[r2SCAN+rVV10] amorphous Si oxynitride with 28% N (remark: a learned potential made the glass): density ρ = 2.543 g/cm3, elastic modulus = 118 GPa, average cation coordination number = 3.98, average bond length = 1.664 Å, formation energy per atom = -2.32 eV/atom
[r2SCAN with HSE06's shift] amorphous Si25B12.3O51.4N11.3 (remark: a learned potential made the glass): computed Tauc band gap = 5.85 eV, refractive index (633 nm) = 1.552
[r2SCAN with HSE06's shift] amorphous (La0.81Al0.19)2O3 (remark: a learned potential made the glass): computed Tauc band gap = 5.11 eV, refractive index (633 nm) = 2.019
[r2SCAN with HSE06's shift] amorphous Te-Sb-Ge (30 at.% Sb and 15 at.% Ge, balance Te) (remark: a learned potential made the glass): refractive index (1550 nm) = 5.066
[r2SCAN with HSE06's shift] amorphous Ta-Zn-O (cation ratio Ta:Zn = 76:24) (remark: a learned potential made the glass): computed Tauc band gap = 4.69 eV, refractive index (633 nm) = 2.121
[r2SCAN+rVV10] amorphous Al23.9La20.3O34.6N21.2 (remark: a learned potential made the glass): density ρ = 4.982 g/cm3, elastic modulus = 106 GPa, average cation coordination number = 5.18, average bond length = 2.241 Å, formation energy per atom = -2.64 eV/atom
[r2SCAN with HSE06's shift] amorphous Al44Ti33Si17La6 oxide (remark: a learned potential made the glass): computed Tauc band gap = 4.34 eV, refractive index (633 nm) = 1.898
[r2SCAN+rVV10] amorphous hafnium strontium tantalum oxide (Hf0.58Sr0.31Ta0.11O1.745) (remark: a learned potential made the glass): density ρ = 7.721 g/cm3, elastic modulus = 106 GPa, average cation coordination number = 6.39, average bond length = 2.242 Å, formation energy per atom = -3.56 eV/atom